Simulation summary

* amorphous In-Zn oxide (In:Zn = 1:5), Zn atom (bonded to 4 O; 2.89 Å from the defect) at two interstitial H from a split H2 (charge 0; as one H on metal and a hydroxyl; the metals nearest to either H are Zn at 1.7 Å, Zn at 1.7 Å, Zn at 2.3 Å, Zn at 2.4 Å and Zn at 2.6 Å): DFT (r2SCAN) (remark: such values missed their lab check; a learned potential made the glass) ⁶⁷Zn quadrupolar coupling constant C_Q 16.5 MHz, EFG tensor asymmetry 0.74
* amorphous In-Ga-Zn-O (In:Ga:Zn = 2:1:3), Zn atom (bonded to 5 O; 2.85 Å from the defect) at an O vacancy holding two H (charge +2; as one H on metal and a hydroxyl; the missing O was bonded to 3 In and 1 Zn; nearest metals In at 2.1 Å, In at 2.1 Å, Zn at 2.5 Å, In at 2.6 Å and Zn at 3.2 Å): DFT (r2SCAN) (remark: such values missed their lab check; a learned potential made the glass) ⁶⁷Zn quadrupolar coupling constant C_Q -28.1 MHz, EFG tensor asymmetry 0.70
* amorphous Ga-Zn oxide (Ga:Zn = 1:2), Zn atom (bonded to 3 O and 1 H; to 4 O without the defect; 1.73 Å from the defect) at an O vacancy with one H 2.1 Å away (charge +1; as H on metal; the missing O was bonded to 3 Ga; the metals nearest to the vacant site are Ga at 1.9 Å, Ga at 2.2 Å, Ga at 2.4 Å, Zn at 2.6 Å and Zn at 2.7 Å): DFT (r2SCAN) (remark: such values missed their lab check; a learned potential made the glass) ⁶⁷Zn quadrupolar coupling constant C_Q 20.3 MHz, EFG tensor asymmetry 0.73
* amorphous indium-zinc oxide (1:2 In:Zn), Zn atom (bonded to 4 O at 1.95 to 2.03 Å) (the lower in coupling of 2 such), undefected host, quenched structure no. 6: HSE06 on r2SCAN geometries (remark: such values missed their lab check; a learned potential made the glass; the sign means little, as η is near 1) ⁶⁷Zn quadrupolar coupling constant C_Q -15.4 MHz
* amorphous In-Ga-Zn oxide (In:Ga:Zn = 10:1:1), Zn atom (bonded to 4 O; 2.40 Å from the defect) at interstitial H (charge -1; as a hydroxyl; nearest metals In at 2.3 Å, Zn at 2.4 Å, In at 2.5 Å, In at 2.7 Å and In at 2.9 Å): LAK on r2SCAN geometries (remark: such values missed their lab check; a learned potential made the glass; it may ionize in a larger cell; metals trap two of the electrons, and in HSE06 such forms are almost never as stable as charge +1; includes a lasting rearrangement of the glass) ⁶⁷Zn quadrupolar coupling constant C_Q 31.2 MHz
* amorphous indium-zinc oxide (5:1 In:Zn), Zn atom (bonded to 5 O at 2.03 to 2.20 Å), undefected host, quenched structure no. 3: HSE06 on r2SCAN geometries (remark: such values missed their lab check; a learned potential made the glass) ⁶⁷Zn quadrupolar coupling constant C_Q 18.4 MHz
* amorphous In-Ga-Zn-O (In:Ga:Zn = 1:1:4), Zn atom (bonded to 4 O at 1.90 to 2.09 Å), undefected host, quenched structure no. 5: DFT (r2SCAN) (remark: such values missed their lab check; a learned potential made the glass) ⁶⁷Zn quadrupolar coupling constant C_Q 41.9 MHz, EFG tensor asymmetry 0.15
* amorphous gallium-zinc oxide (5:1 Ga:Zn), Zn atom (bonded to 5 O; to 4 O without the defect; 3.30 Å from the defect) at interstitial H (charge +1; as a hydroxyl; nearest metals Ga at 2.4 Å, Zn at 2.5 Å, Ga at 3.0 Å, Ga at 3.1 Å and Ga at 3.2 Å): DFT (r2SCAN) (remark: such values missed their lab check; a learned potential made the glass) ⁶⁷Zn quadrupolar coupling constant C_Q 22.6 MHz, EFG tensor asymmetry 0.73